First-principles data

HSE06 hybrid DFT gives the Si-on-C substitutional center near the interface of SiO$_{2}$ with the polar basal planes of 4H-SiC (depth 3.0 Å in 4H-SiC from interface 2, C-face (000$\bar{1}$) 4H-SiC/SiO$_{2}$, 4-fold Si-coordinated site) (remark: one site in one model) a net spin magnetic moment in charge state +2 of 0.00 Bohr magnetons, a minimum bond length at the Si atom (Si–C bond), charge state +2 of 1.9 Å and an IAO charge on the silicon atom (q = +2) of 0.36 e.